{"compound": "O₆ThTiZr", "space_group": "Cm", "system": "+0.8% axial strain in the [100] direction", "method": "HSE06+BSE", "remark": "doubtful", "binding energy of the lowest zero-momentum exciton [eV]": 0.902, "lowest bright exciton energy [eV]": 4.228, "BSE refractive index at 589 nm": 2.216}
{"compound": "SrCO₃ (strontium carbonate)", "space_group": "R32", "method": "HSE06+BSE", "binding energy of the lowest zero-momentum exciton [eV]": 2.725, "lowest bright exciton energy [eV]": 5.526, "BSE refractive index at 589 nm": 1.688, "experiment": "SrCO3 (Pnma): refractive index = 1.61 (at 589 nm)"}
{"compound": "Cs₂FGaH₄", "space_group": "P4/mmm", "method": "HSE06+BSE", "binding energy of the lowest zero-momentum exciton [eV]": 0.833}
{"compound": "CCl₃F₃Sn", "space_group": "C2/m", "method": "HSE06+BSE", "binding energy of the lowest zero-momentum exciton [eV]": 2.289, "lowest bright exciton energy [eV]": 3.186, "BSE refractive index at 589 nm": 1.728}
{"compound": "GeH3Cl", "space_group": "Cmc21", "method": "HSE06+BSE", "binding energy of the lowest zero-momentum exciton [eV]": 1.546, "lowest bright exciton energy [eV]": 4.730, "BSE refractive index at 589 nm": 1.786}
{"compound": "Bi₂O₆SrTi", "space_group": "R3", "method": "HSE06+BSE", "binding energy of the lowest zero-momentum exciton [eV]": 0.603, "lowest bright exciton energy [eV]": 3.466, "strong optical absorption onset E_onset at 10 μm⁻¹ [eV]": 3.342, "spectral reflectance at 589 nm [%]": 19.39, "refractive index at a wavelength of 589 nm": 2.574}
{"compound": "Ca₃V₂O₈ (tricalcium divanadate)", "space_group": "C2", "system": "at the lattice parameters of Sr₃V₂O₈", "method": "HSE06+BSE", "binding energy of the lowest zero-momentum exciton [eV]": 1.867, "lowest bright exciton energy [eV]": 3.724, "BSE refractive index at 589 nm": 2.012, "experiment": "unstrained Ca3V2O8 (R3c): refractive index = 1.89 (single crystal)"}
{"compound": "elpasolite Cs2KAlF6", "space_group": "Fm-3m", "method": "HSE06+BSE", "binding energy of the lowest zero-momentum exciton [eV]": 1.503, "lowest bright exciton energy [eV]": 7.990, "BSE refractive index at 589 nm": 1.532}